Computed values

binary-encounter-Bethe (BEB) theory on Hartree-Fock orbitals with an ωB97M-V threshold run on gaseous InCp3, name: tris(cyclopentadienyl)indium (remark: not checked against measurements) finished: electron-impact ionization rate coefficient (Maxwellian electrons, kT = 2 eV) = 2e-15 m³/s, electron-impact ionization rate coefficient (Maxwellian electrons, kT = 3 eV) = 1.2e-14 m³/s, electron-impact ionization rate coefficient (Maxwellian electrons, kT = 5 eV) = 6.1e-14 m³/s, electron-impact ionization rate coefficient (Maxwellian electrons, kT = 10 eV) = 2.7e-13 m³/s
r²SCAN+rVV10 run on free-standing (100) slab of polar orthorhombic (Pca21) Hf₀.₅Zr₀.₅O₂ with 6 cation layers, polar axis c, Hf and Zr in alternate planes, 1×2 cell, bare, doped with 1 N for O and 1 F for O per 51 Å² cell, dopants in the outermost cation layer at the face with the lower vacuum level before doping (remark: not checked against measurements; the doped film is only metastable) finished: mean number of cations bound to N = 4, mean bond length of N = 2.160 Å, mean Bader charge of N = -1.68 e, mean number of cations bound to F = 2, mean bond length of F = 2.250 Å, mean Bader charge of F = -0.79 e
LAK on r²SCAN geometries run on a-In–Ga–Zn–O with cation ratio In:Ga:Zn = 2:1:3, O atom (bonded to 1 In, 1 Ga and 1 Zn; 3.98 Å from the defect) at two interstitial H from a split H2 (charge 0; as one H on metal and a hydroxyl; the metals nearest to either H are Zn at 1.7 Å, Zn at 1.8 Å, Zn at 2.2 Å, In at 2.6 Å and In at 2.8 Å) (remark: such values missed their lab check; a learned potential made the glass; the sign means little, as η is near 1) finished: quadrupole coupling C_Q of ¹⁷O = -3.93 MHz
rev-vdW-DF2//r²SCAN+rVV10 run on clean monoclinic ZrO₂(-111) surface, etch step *OH + *OH → *O + H2O(g) (H2O forming from OH and a neighbouring OH; once the site has reacted with 2 HCl), 1.33 nm² cell (remark: not checked against measurements; a better way to the gas may need less; the initial surface may have a lower form) finished: overall barrier (largest rise from any state to a later one, desorption included) = 2.58 eV
RPBE ΔSCF on r²SCAN+rVV10 geometries run on W(110), with half a layer of O in threefold hollows (2×1), surface W atom (bonded to O and 10 W, and to N of the adsorbate; 1.0 Å below the adsorbate-free surface's top heavy atom; one of 2 alike) beside the adsorbed product of the step Ti(NMe2)4 → Ti(NMe2)3* + NMe2*, coverage 0.88 per nm² (remark: its lab check passed, but had no case like this; the product may have lower forms) finished: core-level W 4f7/2 binding energy (from the Fermi level, calibrated to one measured line) = 31.52 eV, core-level W 4f7/2 binding-energy shift (relative to the substrate's own line) = 0.13 eV
PBEsol on r²SCAN geometries run on single Ir impurity in organosilicate low-k glass (SiCOH) with one methyl group for each three Si, charge +1, Fermi level at mid-gap, mean over cells' lowest sites (remark: not checked against measurements; the glass is a bond-switching model) finished: solution energy (against bulk Ir) = 4.70 eV, solution energy (against a free Ir atom) = -3.68 eV
r²SCAN+rVV10 run on Mg on the Hf sublattice at the 180° domain boundary on (100) in polar orthorhombic HfO₂ (Pca2_1, No. 29), with the tetragonal pattern reversed and the polar layers in register, charge -2, defect at (0, 0, 0) of the non-polar parent's cell, one defect per 51 Å² of wall, wall moving with oxygen crossing the cation plane (remark: not checked against measurements; uncorrected for its images' field, which can attract the wall) finished: barrier for the wall to step through the defect (easier direction) = 0.025 eV, barrier for the wall to step through the defect (harder direction) = 0.491 eV, highest overall climb for the wall to pass the defect (easier direction) = 0.429 eV, highest overall climb for the wall to pass the defect (harder direction) = 0.491 eV
r²SCAN+rVV10 run on H-Si(111) surface with each top Si atom singly terminated, etch step (*Si)2SiI2 + I2(g) → (*Si)SiI3 + *SiI (I2 breaking the Si-Si back bond; once the site has reacted with 1 HI), 1.15 nm² cell (remark: not checked against measurements) finished: adsorption energy before reaction (negative if bound) = -0.56 eV
PBEsol ΔSCF on r²SCAN+rVV10 geometries run on hydroxylated anatase TiO2(001), with 4.7 terminal OH per nm², surface O atom (bonded to Ti, and to Si of the adsorbate; accepting an H bond from O; 0.1 Å above the adsorbate-free surface's top heavy atom) beside the adsorbed product of the step O-H* + SiH2Cl2 → O-SiH2Cl* + HCl, coverage 0.78 per nm² (remark: its lab check passed, but had no case like this; the real surface's full reconstruction is left out; the product may have lower forms) finished: core-level O 1s binding energy (from the vacuum level of the adsorbate-free surface, calibrated to one measured line) = 536.71 eV, core-level O 1s binding-energy shift (relative to the substrate's own line) = 1.02 eV
PBEsol + non-self-consistent spin-orbit coupling on rescaled r²SCAN geometries run on OsAl (Pm-3m), free-standing [100] NW (diameter 0.48 nm), 4 atoms per repeat, as Al2Os2 finished: density of states at the Fermi level = 1.90 states/(eV atom)
DFT (PBEsol) run on isolated Cu adatom on Ti(0001) under 3% biaxial compressive strain (remark: not checked against measurements; the program warned about an electronic state; the clean slab's structure differs between functionals) finished: hopping diffusion barrier in the easiest direction = 0.049 eV
hybrid DFT (HSE06) run on 4H-SiC (P63mc), Cl on C's site next to interstitial F, on the quasi-cubic site of C, net spin 0 μB at charge +2 and 1 μB at charge +1 (remark: such values missed their lab check) finished: emission width at 0 K (electron capture at charge +2) = 0.27 eV, emission width at 0 K (hole capture at charge +1) = 0.45 eV
G0W0@ωB97X-D3(BJ)//ωB97X-D3(BJ) run on gaseous V(OH)4, name: tetrahydroxovanadium (remark: not checked against measurements) finished: binding energy of occupied level 7 (counted from the highest, with levels of like energy grouped) = 13.4 eV, binding energy of occupied level 8 (counted from the highest, with levels of like energy grouped) = 16.4 eV, binding energy of occupied level 9 (counted from the highest, with levels of like energy grouped) = 16.9 eV, binding energy of occupied level 10 (counted from the highest, with levels of like energy grouped) = 30.5 eV
RPBE//r²SCAN+rVV10 run on diamond(111), with one H on each top C atom, after adsorbing 13.7 H per nm², reaction 1/2 H2(g) → H(surface), 0.88 nm² cell (remark: r2SCAN+rVV10 missed its lab check on metals; a rebuilt layer, which a real surface needn't reach) finished: mean reaction energy (from zero up to this coverage) = -0.16 eV, mean reaction energy (from 9.1 per nm² up to this coverage) = -1.09 eV
rev-vdW-DF2 run on the sublimation 1/2 Fe2(iPr-amd)4(s) → FeC16H34N4(g), molecular crystal, space group C2/c, 2 formula units per primitive cell (remark: this method missed its lab check on differences between like compounds; this functional's sublimation energies depend on the pseudopotentials) finished: static sublimation energy (no vibrations) = 136.7 kJ/mol, sublimation enthalpy at 298 K (estimated as the static energy minus 2RT) = 131.7 kJ/mol
harmonic transition-state theory on rev-vdW-DF2 run on Zn(C₂H₅)₂* → Zn(C₂H₅)* + C₂H₅* step on acac-precovered Mo(110) (2.3 acac nm⁻²), 1.75 nm² cell, acac: acetylacetonate (remark: this method missed its lab check on clean surfaces' barriers; it may split as it lands; the layer has a lower arrangement that the search missed; may be too fast, as any rise to the separated fragments isn't counted) finished: log10 of the forward rate constant in s⁻¹ (200 °C) = 11.1, log10 of the forward rate constant in s⁻¹ (300 °C) = 11.6, log10 of the forward rate constant in s⁻¹ (400 °C) = 11.9